* Zr4MoC5 (R-3m): PBE density of states within about 0.4 eV of the Fermi level 0.259 states/eV per atom
* antifluorite diiridium phosphide: rSCAN density of states within about 0.4 eV of the Fermi level 0.303 states/eV per atom
* ZrTiAl2Sb2 (F222), Sb-site As (AsSb), 8.33% As doping: rev-vdW-DF2 density of states within about 0.4 eV of the Fermi level 0.470 states/eV per atom
* WVS3Se (P3m1), neutral S vacancy (Vac_S) (site 3 of 3), 24-atom simulation cell: r2SCAN density of states within about 0.4 eV of the Fermi level 0.253 states/eV per atom
* Co3Ni3Sn4Te3S (Cm): PBEsol density of states within about 0.4 eV of the Fermi level 0.679 states/eV per atom
* RuNiAl6 (P-6m2), neutral Al vacancy (VAl) (next to 3 Ru), 32-atom simulation cell: LDA density of states within about 0.4 eV of the Fermi level 0.302 states/eV per atom
* TaW3S6Te2 (P3m1), I substituting for Te (9-fold site), 1 in 6: PBE+D3(BJ) (remark: doubtful) density of states within about 0.4 eV of the Fermi level 0.186 states/eV per atom
* AuSn (Cmcm), neutral Au vacancy, under -1.5% of biaxial strain in the (11-20) plane, 32-atom cell: r2SCAN density of states within about 0.4 eV of the Fermi level 0.354 states/eV per atom
* TiPtSeS2Te, nanosheet: WC (remark: doubtful) density of states within about 0.4 eV of the Fermi level 0.244 states/eV per atom
* SnSiGe2 (R3m), Sn-site In (InSn), sublattice concentration 1/7: r2SCAN density of states within about 0.4 eV of the Fermi level 0.114 states/eV per atom
* NbTa2Si6 (C222): PBEsol density of states within about 0.4 eV of the Fermi level 0.314 states/eV per atom
* CuSn3O4 (P4mm): r2SCAN+rVV10 density of states within about 0.4 eV of the Fermi level 0.190 states/eV per atom
* MgAlB4 (Immm), neutral Mg vacancy (VMg), 24-atom simulation cell: PBEsol density of states within about 0.4 eV of the Fermi level 0.201 states/eV per atom
* WMo2C3 (P-6m2): r2SCAN density of states within about 0.4 eV of the Fermi level 0.187 states/eV per atom
* Ta2AsP (Imm2): PBE density of states within about 0.4 eV of the Fermi level 0.192 states/eV per atom
* Ru2Co2Pt3Ge2Si2 (P3m1): MS2 density of states within about 0.4 eV of the Fermi level 0.490 states/eV per atom, spin polarisation near the Fermi level -2.59 %, largest spin moment on one atom 1.757 μB
* TiTaSi4 (C2), Ta-site Sn (SnTa), sublattice concentration 1/5: PBEsol density of states within about 0.4 eV of the Fermi level 0.394 states/eV per atom
* GeSi5C5Sn (P3m1), neutral C vacancy (site 3 of 5), 36-atom cell: PBEsol density of states within about 0.4 eV of the Fermi level 0.217 states/eV per atom
* Mg3Sc (Imm2): PBEsol density of states within about 0.4 eV of the Fermi level 0.907 states/eV per atom, energy of mixing from Sc and Mg in the P63/mmc structure 21.43 meV/atom
* TaSi4C5 (P3m1), C-site N (NC) (site 3 of 5), sublattice concentration 1/20: PBEsol density of states within about 0.4 eV of the Fermi level 0.223 states/eV per atom
* Ti3MoN2 (Imm2), in-plane biaxial strain of -3%, (001)-oriented, i.e. {001} in the tetragonal setting: PBE density of states within about 0.4 eV of the Fermi level 0.657 states/eV per atom
* SnGe (Imm2): PBE (remark: doubtful) density of states within about 0.4 eV of the Fermi level 0.149 states/eV per atom
* ScNbB4 (Pmmm): PBEsol density of states within about 0.4 eV of the Fermi level 0.132 states/eV per atom
* LiSnTeSe (R3m), Se-site Br (BrSe), 14.3% Br doping: PBEsol density of states within about 0.4 eV of the Fermi level 0.357 states/eV per atom